{"formula": "4H-SiC", "case": "Cu replacing Si (Cu(Si)), on the hexagonal site of Si, net spin 2 μB at charge -1 and 1 μB at charge -2", "xc": "HISS + one-dimensional multiphonon theory with HSE06 coupling", "remark": "from an extrapolated curve; other routes probably dominate; such values missed their lab check badly, and real capture can be far faster", "direct MPE electron capture cross section at 300 K (initial charge -1) [cm²]": 1.5e-24, "direct non-radiative multiphonon capture cross-section for holes at 300 K, defect initially in charge state -2 [cm²]": 1.2e-24}